First-principles data

Task: estimate the RPBE-D3//r2SCAN+rVV10 result for SiMe4 adsorbed on 4H-SiC(0001), with one H on each top Si atom (undissociated, 1.02 molecules/nm²) (remark: not checked against measurements).
Answer: adsorption energy (negative if bound) -0.31 eV

Task: estimate the ωB97M-V//r2SCAN+rVV10 result for Si(OEt)4 adsorbed on amorphous HfO2 with 6.7 F per nm² (undissociated, 0.84 molecules/nm²) (remark: not checked against measurements; one small patch, and a learned potential made the glass; the surface is metastable, as it has a lower form).
Answer: adsorption energy (negative if bound) -2.52 eV

Task: estimate the ωB97M-V//r2SCAN+rVV10 result for TaCl5 on bare, buckled-dimer Si0.5Ge0.5(100) with p(2×2) periodicity (undissociated, 0.82 molecules/nm²) (remark: the same calculation in r2SCAN+rVV10 missed its lab check; partly dissociated, with a bond stretched by over 18%; one random arrangement of the alloy).
Answer: adsorption energy (negative if bound) -2.32 eV

Task: estimate the optB88-vdW//rev-vdW-DF2 result for MoH2Cp2 adsorbed on Mo(321) precovered with 10.8 O per nm² (A = 1.67 nm²) (remark: the same calculation in rev-vdW-DF2 missed its lab check on clean surfaces; an adsorbate's ring lies on the surface, and has nearly left its metal; an adsorbed state may be short-lived; it may split as it lands).
Answer: adsorption energy E_ads (negative = bound) -1.40 eV and coverage-induced change in adsorption energy from the clean surface (positive if weaker) 2.92 eV